DFT results

| Crystal | Space group | Case | Functional | Remark | Result |
|---|---|---|---|---|---|
| c-In2O3 | - | O self-interstitial neighboring the O self-interstitial, charge +1, spin 1/2, about C1 symmetry, nucleus: In with 6 O at 2.09 to 2.23 Å, 2.2 Å from the atom with the most spin | DD-PBE0 on HSE06 geometries | the isotropic part lacks core polarization | isotropic ¹¹⁵In hyperfine coupling a -31.1 MHz; axial ¹¹⁵In hyperfine coupling b (A∥ = a + 2b) -0.97 MHz |
| gas-phase dissociative electron attachment e⁻ + CF2CFCF2 → CF2=C=CF2⁻ + F | - | parent molecule: pentafluoroallyl radical | r²SCAN-D4//ωB97X-D3(BJ) | not checked against measurements | thermochemical threshold energy at 0 K 2.21 eV |
| gas-phase dissociation EtCp → C7H8 (SMILES CCC1=CC=C[C]1) + H | - | parent molecule: ethylcyclopentadienyl radical | PBE0-D3(BJ)//ωB97X-D3(BJ) | not checked against measurements | bond dissociation energy at 0 K 4.75 eV |
| CsCl-type MgY | - | - | RPBE + Boltzmann transport with electron-phonon scattering | the same calculation in r2SCAN missed its lab check on Hall coefficients for a constant mean free path; may not be converged | ordinary weak-field Hall coefficient at 295 K (negative if electron-like) -0.224 ×10⁻¹⁰ m³/C; phonon-limited Hall mobility at 295 K 0.64 cm²/(V s) |
| gaseous CoO2⁺ | - | triplet, rearranged, cation of: cobalt dioxide | ωB97X-D3(BJ) | lacks the spin-orbit correction | shortest Co-O distance 1.928 Å; O-Co-O angle 39 degrees |
| low-density non-crystalline InGaZnO4 (mass density 5.53 g/cm³) | - | O atom (bonded to 2 In and 1 Zn; 3.76 Å from the defect) at interstitial H (charge +1; as a hydroxyl; nearest metals In at 2.5 Å, Zn at 2.6 Å, In at 2.6 Å, Zn at 2.7 Å and Ga at 2.9 Å) | DFT-r2SCAN | not checked against measurements; a learned potential made the glass; includes a lasting rearrangement of the glass; without the cell's charged background, about 0.2 eV higher per unit of positive charge; with the core hole its sign may differ | initial-state O 1s binding-energy shift (relative to its element's mean in the defect-free film) -0.56 eV; initial-state O 1s binding-energy shift (relative to the same atom without the defect) -0.10 eV |
| monoclinic B4Cl5La4 | C2/m, #12 | r2SCAN-relaxed structure, b < c < a | LAK + Boltzmann transport with a constant relaxation time | the same calculation in r2SCAN missed its lab check on Hall coefficients for a constant mean free path; may not be converged; so anisotropic that a polycrystal's value can lie far from the mean; numerically unsure, as it hardly conducts in one direction | ordinary weak-field Hall coefficient at 295 K (negative if electron-like) (averaged over directions) 68.1 ×10⁻¹⁰ m³/C |
| CH3Cl adsorbed on Mo(110) | - | - | rev-vdW-DF2 | this method missed its lab check on binding energies | harmonic free energy of adsorption at 10 Pa (200 °C) 0.41 eV; harmonic free energy of adsorption at 10 Pa (300 °C) 0.63 eV; harmonic free energy of adsorption at 10 Pa (400 °C) 0.85 eV |